When S replacing Al at the coincidence-site interface joining the (111) face of Al3Sc to the N-terminated (000-1) face of wurtzite AlN (area per solute 1.16 nm², supercell with 4:13 surface cells, rotation angle 13.9°, in-plane strains in AlN of 3.2% and 3.2%) is calculated with DFT (r2SCAN) (remark: this method missed its lab check; an idealized interface, with no sites tried inside the AlN; the conductor would break within itself first; the fracture surfaces are metastable), the Δ(2γ_int) per solute atom in the Rice-Wang model, solute on the Al3Sc fracture surface (negative = embrittling) is -1.10 eV and the change in ideal work of separation per unit area on solute segregation, solute remaining on the Al3Sc surface is -0.15 J/m². We ran DFT (r2SCAN) on O substituting for N at the Σ5 (210)[001] symmetric tilt grain boundary in rock-salt TiN (solute coverage of one atom per 0.80 nm²) (remark: not checked against measurements) and found that its Δ(2γ_int) per solute atom in the Rice-Wang model, solute at its most stable site on either fracture surface (negative = embrittling) is -0.38 eV, its change in work of separation per unit area (solute at its most stable site on either fracture surface) is -0.08 J/m² and its solute segregation energy to the free surface of TiN, substitutional bulk reference, most favourable site on either fracture surface (negative favours segregation) is -0.69 eV.